Q: What does r2SCAN give for Zr7IrO16 in P1?
A: The D_calc is 6.56 g/cm³, the E_compound − E_competing phases is 86 meV atom⁻¹ and the E_coh is 7.16 eV per atom.